Computed values

compound  system  theory  breaking N–N bond length in the transition state [Å]  transition-state imaginary-mode wavenumber with immobile slab atoms, sign dropped [cm-1]  total net Bader charge of the adsorbed species in the TS geometry [e]  zero-point vibrational energy correction to the forward reaction barrier [eV]
formation of N(CH3)2* and NH2* from (CH3)2NNH2* on ruthenium (0001) precovered with PF3 at an areal density of 2.9 × 10¹⁴ cm⁻²  periodic surface cell of 1.02 square nanometres  rev-vdW-DF2  2.01  285  -0.04  -0.12